Computed values

With DD-PBE0 on HSE06 geometries, we obtain for a manganese dopant on a zirconium site in baddeleyite (zirconia) (q = +1, S = 2, approximate C1 symmetry) a spin population summed over all Mn atoms of 2.94 electrons, a spin population summed over all O atoms of 1.06 electrons and a spin population summed over all Zr atoms of 0.00 electrons.

With r²SCAN+rVV10//rev-vdW-DF2, we obtain for Ru(CH2CHCHCH2)(CO)3* → Ru(CO)3* + CH2CHCHCH2* on Ru(0001) with 1.9 CH2CHCHCH2/nm² preadsorbed (A = 1.59 nm²) (remark: the same calculation in rev-vdW-DF2 missed its lab check on clean surfaces' barriers) an apparent activation barrier, referenced to the gas-phase reactant of -3.56 eV and a transition-state energy relative to that on the clean surface, both referenced to the gas phase of 0.94 eV.

Calculations on the aqueous cleavage of the Zr-O bond of Zr(OH)3-OZr(OH)3 (a cluster model of ZrO2) by HF (6 further explicit waters, etchant at 1 mol/L, a path on which the metal first binds the new group) with ωB97M-V/C-PCM//B3LYP-D4 (remark: this method missed its lab check; the vibrations don't confirm a saddle; includes the metal's uptake of water; the metal may hold too few waters; forms with a further bridge, which can be much lower, were left out) yield a Gibbs free energy of the fourth transition state (Zr-O bond cleavage) relative to the separated reactants at 25 °C of -126.4 kJ mol⁻¹.

Calculations on an In atom (bonded to 6 O; 3.99 Å from the defect) at an O vacancy with one H 2.1 Å away (charge -1; as H on metal; the missing O was bonded to 1 In and 3 Zn; the metals nearest to the vacant site are Zn at 1.6 Å, Zn at 1.9 Å, In at 2.0 Å, Zn at 2.7 Å and Zn at 3.3 Å) in amorphous InGaZnO_x (In/Ga/Zn molar ratio 3/1/1) with LAK on r²SCAN geometries (remark: such values missed their lab check, which had only other elements; a learned potential made the glass; it may ionize in a larger cell; metals trap two of the electrons, and in HSE06 such forms are almost never as stable as charge +1) yield a ¹¹⁵In nuclear quadrupole coupling constant (C_Q) of 136 MHz.

Calculations on the recoil ejection of Mo from the surface of molybdenum (110) (clean starting surface, added fluorine coverage 1.2 nm⁻²) (surface-normal outward recoil, Mo with 10 Mo-Mo / 1 Mo-F bonds to the surface, 1.48 Å below the topmost atom, lateral cell 0.84 nm², 0 K) with r²SCAN molecular dynamics (remark: this method missed its lab check on differences between elements' cohesive energies; it probably has to squeeze past another atom) yield a recoil energy at the ejection threshold of 8.00 eV and a threshold recoil energy as a multiple of the removal energy without relaxation of 1.14.

With LDA, we obtain for ferroelectric orthorhombic (Pca2_1) ZrO2 with 1.56% uncompensated oxygen vacancies (per O site) ((111) film, in-plane strain +2% (biaxial), Zr32O63 cell, uniform P → −P path via the tetragonal structure) (remark: the same calculation in r2SCAN+rVV10 missed its lab check; real films switch at far lower fields) a forward-switching intrinsic E_c, from the steepest gradient of the energy–polarization path of 8.5 MV/cm and an intrinsic coercive field for backward switching, from the steepest slope of the energy path of 8.3 MV/cm.

Calculations on a Zn atom (with a share of the trapped electrons; neighbours O at 1.94, 2.01 and 2.20 Å; nearest metal In at 2.65 Å; 1.89 Å from the defect) at an O vacancy holding one H (charge -1; as H on metal; the missing O was bonded to 2 In, 1 Ga and 1 Zn; nearest metals In at 1.8 Å, Zn at 1.9 Å, Ga at 2.3 Å, In at 2.6 Å and Zn at 3.0 Å) in amorphous InGaZnO4 (a-InGaZnO4) with HSE06 ΔSCF on r²SCAN geometries (remark: not checked against measurements; a learned potential made the glass; it may ionize in a larger cell; metals trap two of the electrons, and in HSE06 such forms are almost never as stable as charge +1; without the cell's charged background, about 0.2 eV higher per unit of positive charge) yield a Zn 2p XPS binding energy shift vs. the mean over Zn atoms in the defect-free film of -0.34 eV.

With B3LYP-D4/C-PCM, we obtain for aqueous-phase F⁻-induced B–O cleavage of the borosilicate glass model B(OH)2–OSi(OH)3 (+1 explicit H2O, [etchant] = 1 M, associative route) (remark: this method missed its lab check; with so few waters the barrier may be far off) a free energy rise between the two structures that determine the ωB97M-V barrier (25 °C) of 76.2 kJ mol⁻¹.

With r2SCAN, we obtain for an O atom (bonded to 3 In and 1 Ga; 3.24 Å from the defect) at an O vacancy holding two H (charge +2; as one H on metal and a hydroxyl; the missing O was bonded to 3 In and 1 Zn; nearest metals Zn at 1.9 Å, In at 2.1 Å, In at 2.2 Å, Ga at 3.7 Å and In at 3.8 Å) in amorphous InGaZnO_x (In/Ga/Zn molar ratio 2/1/2) (remark: such values missed their lab check; a learned potential made the glass) a nuclear quadrupole coupling constant C_Q of ¹⁷O of -4.38 MHz and an electric-field-gradient (EFG) asymmetry η of 0.70.

Calculations on H at an interstitial site in amorphous In-Ga-Zn oxide (In:Ga:Zn = 1:4:1 at. ratio) (174-atom supercell, sample 2, E_F at the CBM, referenced to ½H2) with HISS (remark: a learned potential made the glass; not checked against measurements) yield a formation energy of the energetically most favourable site, charge +1 of -0.31 eV.

Calculations on the reaction O-Si(SiCl3)Cl2* + H2O → O-Si(SiCl3)Cl(OH)* + HCl (co-reactant's ligand exchange; following O-H* + Si2Cl6 → O-Si(SiCl3)Cl2* + HCl; the grafted Si is bonded to one O and two OH of the surface; SiCl3 = trichlorosilyl) on hydroxylated Al2O3(0001) of the α phase, with 15.3 bridging OH groups per nm² (simulation cell of area 1.37 nm²) with rev-vdW-DF2//r²SCAN+rVV10 (remark: not checked against measurements) yield a reactant E_ad (negative for exothermic adsorption) of -0.74 eV, a reaction energy from separated reactants to separated products of -0.04 eV, a reaction energy ΔE at the best site sampled, with reactants and products at infinite separation of -0.15 eV, an energy of the adsorbed products relative to the separated reactants, prior to desorption of -0.47 eV and a ΔE_des (gaseous product) of 0.43 eV.

Calculations on substitutional carbon (C_O) with additional hydrogen near the a-SiO2/a-InGaZnO4 heterointerface (at a depth of 2.5 Å in amorphous InGaZnO4 from interface 2) with HSE06 (remark: one site in one model; this method missed its lab check) yield a C-13 Fermi contact hyperfine constant A_iso of the most spin-polarized atom, charge state +4 of 29.0 MHz.

Calculations on the band of the O-H stretch of weakly hydrogen-bonded OH bonded to Ru and Si (one mode per cell) at the reacting site after the step O-H* + Ru(EtCp)(dmpd) → O-Ru(dmpd)* + EtCpH (dmpd = 2,4-dimethylpentadienyl) on hydroxylated α-cristobalite SiO2(101) (single silanols, 4.9 OH/nm²) (simulation cell of 1.6 nm²) with r²SCAN+rVV10 (remark: such values missed their lab check in r2SCAN+rVV10; the product may have lower forms) yield a harmonic vibrational wavenumber ν̃ of 3630 1/cm and a harmonic frequency of the deuterated isotopologue (D replacing H) of 2645 1/cm.

Calculations on one impact of a neutral 25 eV H atom on rearranged form of bare β-Si3N4(0001) (incident along the normal, aimed at a point 0.1 Å from the highest Si atom, on a line that passes 0.10 Å from Si 0.6 Å below the top and 1.66 Å from N at the top, slab at 0 K, at the moment of the greatest force on the projectile) with PBEsol on r²SCAN geometries (remark: not checked against measurements; the pseudopotentials make the closest collision's repulsion too low; one trajectory, not a mean) yield a potential energy relative to the slab at rest and the projectile at infinity of 23.82 eV.

With PBE0-D3(BJ) on r²SCAN+rVV10 geometries, we obtain for the reaction Si-N + HBr → Si-Br + H-N of one molecule with one Si-N bond in amorphous SiBCN (hydrogen content 8 at.%, cell composition Si28B24N54C8H10) (one representative 1.67 Å bond, attacked Si coordinated by 3 N and 1 C, leaving N by 3 Si at 124° and 140° to that bond) (remark: barely checked against measurements; the glass is a bond-switching model; other bonds change too; this glass's gap and easiest reactions may be those of defects; probably about 0.2 eV too low, to judge by coupled cluster on molecules; the attacked bond doesn't fully break) a barrier height ΔE‡ relative to the infinitely separated molecule and glass of 6.27 eV and a transition-state energy above the molecule's lowest state beside the bond of 0.15 eV.

Calculations on a technetium dopant on a titanium site in rutile (titanium dioxide) (charge -1, spin 1, about D2h symmetry, nucleus: Tc with 6 O at 2.00 to 2.05 Å, part of the defect and with the most spin) with PBEsol on HSE06 geometries (remark: transition-metal guests' couplings missed their lab check; the orbital term is left out, and may be large) yield an isotropic ⁹⁹Tc hyperfine coupling a of -240 MHz and a ⁹⁹Tc dipolar hyperfine constant b (A∥ = a + 2b) of 50.9 MHz.

With rev-vdW-DF2, we obtain for an ordered monolayer of the carboxylic acid C7H6O2 (R-COOH → RCOO* + ½ H2, R = phenyl) on pristine Ag(111) (areal density 4.63 nm⁻², 2-molecule supercell) (remark: not checked against measurements) an energy of reaction per attached molecule starting from the unfunctionalised substrate and the gas (negative if downhill) of -0.66 eV, an area-normalised energy of reaction between the uncoated substrate and the vapour (negative when exothermic) of -3.1 eV/nm² and a work function of the surface without the monolayer of 4.78 eV.

Calculations on self-trapped holes (a peroxide at charge +2) in amorphous Ga-Zn oxide (Ga:Zn = 1:2) (on atoms within a few Å of an O site at the top of the valence band, originally bonded to Zn at 1.94 Å, Zn at 1.95 Å, Zn at 1.99 Å, Zn at 2.04 Å, Fermi level at the conduction band minimum, against the perfect film) with HSE06 (relaxed in HSE06) (remark: a learned potential made the glass; not checked against measurements, and a related check on crystals missed; one site in one model) yield a formation energy in charge state +2 of 4.71 eV and a formation energy in charge state +1 of 2.38 eV.

With HSE06 on r²SCAN+rVV10 geometries, we obtain for Pca2₁ ZrO2 with 12.5% Ti on the cation sites (epitaxially strained to the (111) plane of the polar phase at +2% biaxial strain, in its own lowest-energy orientation, single Zr28Ti4O64 SQS) (remark: not checked against measurements; the polar phase is strongly distorted; the best-oriented polar phase is strongly distorted) a ΔE vs. polar Pca21 film of 0.0 meV per formula unit.

Calculations on extra O atom at an interstitial site near the amorphous Al2O3/amorphous SiO2 interface (5.6 Å past interface 1 into the amorphous SiO2, for q = +1 bound to 1 O + 1 Si, for q = -2 bound to 2 Si) with HSE06 (remark: one site in one model; this method missed its lab check) yield a Fermi contact coupling of 17O at the atom carrying the most spin, charge state -1 of -47.1 MHz.

Calculations on an osmium dopant on a zinc site in ZnO (zinc oxide) (lowest formation energy configuration for each q) with HSE06 (remark: the spin is unsure; a charge isn't stable at this strain; not checked against measurements) yield a Fermi level above E_V at which the stable charge state changes between +2 and +1, for a hydrostatic volume change of +1.5% of 2.490 eV.

Calculations on a top Zr atom (originally bonded to 6 F) carrying 3 OCH3 (the surface has 3 F fewer) on non-crystalline ZrF4 (cell area 1.39 nm²) with r²SCAN+rVV10 (remark: a state may be metastable; one site of one small amorphous model) yield a Zr Bader charge of 2.75 e, a total ligand charge by Bader partitioning of -1.73 e, a Zr atom outward displacement of -0.17 angstrom, a minimum bond length of the Zr atom to the surface of 2.12 angstrom and a number of bonds still linking the Zr atom to the surface of 3.

Calculations on vanadium (V, which isn't a vacancy) on Si's site in Si2N2O (Cmc21) (charge -1, spin 1, about C1 symmetry, nucleus: Si with 1 O at 1.64 Å and 3 N at 1.67 to 1.74 Å, 3.2 Å from the atom with the most spin) with HSE06 (remark: the isotropic part lacks core polarization) yield a smallest-magnitude principal value of the ²⁹Si hyperfine tensor of -9.65 MHz, an intermediate-magnitude principal value of the ²⁹Si hyperfine tensor of -10.1 MHz and a largest-magnitude principal value of the ²⁹Si hyperfine tensor of -12.3 MHz.

With r2SCAN, we obtain for vacancy-mediated iron diffusion in TaN (tantalum nitride) (P-62m, No. 189) (replacing tantalum, with a tantalum-site vacancy as its partner) a net atomic charge of Fe from Bader analysis, lowest-energy state of 0.87 e, a magnetic moment of Fe in the lowest-energy state of 3.14 μ_B, a ground-state relaxation volume of -5.8 Å³ and a shortest Fe-N distance in the lowest-energy state of 1.97 angstrom.

With rev-vdW-DF2, we obtain for H2O* → OH* + H* on Ir(111) precovered with 2.9 PF3/nm² (A = 1.03 nm²) (remark: not checked against measurements) a Δ_rE for separately adsorbed species of 0.28 eV.

Calculations on the gas-phase abstraction Ti(CH3CH(CH3)O)4 + CH3 → Ti(CH3CH(CH2)O)(CH3CH(CH3)O)3 + CH4 with ωB97M-V//ωB97X-D3(BJ) (remark: this method missed its lab check on activation energies) yield an activation enthalpy ΔH‡ at 298 K for the doublet pathway from isolated reactants of 50.5 kJ mol⁻¹.

With DD-r²SCAN, we obtain for a nitrogen dopant on a sulfur site in sphalerite (zinc sulfide) (N↑ − N↓ equivalent to 1 μB at q = +2 and 0 μB at q = +1) (remark: it has rearranged away from the named sites) a total mass-weighted distortion ΔQ (+2/+1) of 6.51 amu^½ Å and a largest atom displacement on changing charge state, +2/+1 of 0.60 angstrom.

Calculations on a Ga atom (bonded to 5 O; 3.12 Å from the defect) at an O vacancy holding two H (charge 0; as two H on metals; the missing O was bonded to 2 Ga and 1 Zn; nearest metals Ga at 1.7 Å, Ga at 1.9 Å, Zn at 2.0 Å, Zn at 3.0 Å and Ga at 3.1 Å) in amorphous gallium-zinc oxide (2:1 Ga:Zn) with r2SCAN (remark: not checked against measurements; a learned potential made the glass; with the core hole its sign may differ) yield an initial-state Ga 1s core-level shift (CLS) from the mean Ga binding energy in the defect-free film of 0.13 eV and an initial-state Ga 1s core-level binding energy shift relative to the same atom in the defect-free structure of 0.03 eV.

Calculations on a defect pair of a zirconium dopant on a lanthanum site and a silicon dopant on a lanthanum site in hexagonal lanthanum oxide (P-3m1, No. 164) (charge +2, C1 but nearly Cs symmetry, local vibrational mode: the 3rd highest of 4 found about its light atoms, mainly a stretch of O-Si) with HSE06 at r²SCAN's lattice (remark: its lab check passed, but had no case like this) yield an ω_harm of 831 1/cm.

With HSE06, we obtain for Zn on Al's site in wurtzite AlN (P63mc) (charge +1, spin 1, about Cs symmetry, nucleus: Al with 4 N at 1.87 to 1.91 Å, 1.91 Å from the atom with the most spin, mean of 3 alike) (remark: the isotropic part lacks core polarization) a ²⁷Al principal hyperfine constant A_ii (smallest in magnitude) of -10.4 MHz, a ²⁷Al principal hyperfine constant A_ii (middle in magnitude) of -12.1 MHz and a largest-magnitude principal value of the ²⁷Al hyperfine tensor of -12.2 MHz.

Calculations on the transition state of the gas-phase silylation ScBr3 + Si2Cl6 → Sc(SiCl3)Br2 + SiBrCl3 (singlet path) with ωB97X-D3(BJ) yield a length of the Sc-Br bond being cleaved of 2.92 angstrom, a Mayer bond order (MBO) of the Sc–Br bond being broken of 0.31, a d(Si–Si) of the breaking bond of 2.87 angstrom, a MBO(Si–Si) for the bond being broken of 0.35, a forming Sc–Si bond length of 2.73 angstrom and a Mayer bond order between the bond-forming Sc and Si atoms of 0.44.

Calculations on a dangling Si bond with mixed Si2O back-bonding and added S, near the interface of HfO2/SiO2 on Si(001) (0.5 Å into the silicon from its lower (001) interface with SiO2 (interface 4)) with HSE06 (remark: one site in one model; shallow levels aren't counted; a lower structure may be missing; the passivant also bonds to other atoms; its rebonding leaves an atom further out short of a bond; its depth differs with its charge) yield a stable defect charge at E_F − E_V = 0, with E_V that of Si of 1 e and a thermodynamically stable charge state for E_F at the Si CBM of -1 e.